With HSE06, we obtain for HgZnO2 (I-42d) a calculated energy gap of 0.28 eV.

Calculations on AlAu2Mn (P4/mmm) with r²SCAN yield a calculated energy gap of 0.00 eV.

Calculations on GaSbSe5Sr2 (Cmc21) with r²SCAN+rVV10 yield a calculated energy gap of 0.96 eV.

With r²SCAN, we obtain for BaRhZn2 (Cmcm) a calculated energy gap of 0.00 eV.